DFT results

An O atom (bonded to 2 In and 1 Ga; to 3 In and 1 Ga without the defect; 3.57 Å from the defect) at an O vacancy (charge +2; the missing O was bonded to 2 In and 1 Ga; nearest metals Ga at 2.0 Å, In at 2.3 Å, In at 2.6 Å, Ga at 2.9 Å and Ga at 3.7 Å) in amorphous In-Ga-O with In:Ga = 2:1 was studied in HSE06 on r2SCAN geometries (remark: such values missed their lab check; a learned potential made the glass), where its ¹⁷O NMR quadrupolar coupling parameter C_Q equals 4.62 MHz.
Within r²SCAN, an O atom (bonded to 4 Zn; 2.72 Å from the defect) at interstitial H (charge -1; as H on metal; nearest metals Zn at 1.7 Å, Zn at 1.7 Å, Zn at 2.6 Å, Zn at 2.7 Å and Zn at 2.9 Å) in amorphous In-Zn oxide (In:Zn = 1:2) (remark: such values missed their lab check; a learned potential made the glass; usually not the lowest form at this charge; includes a lasting rearrangement of the glass) is found to have a ¹⁷O NMR quadrupolar coupling parameter C_Q of 2.75 MHz and an electric-field-gradient (EFG) asymmetry η of 0.08.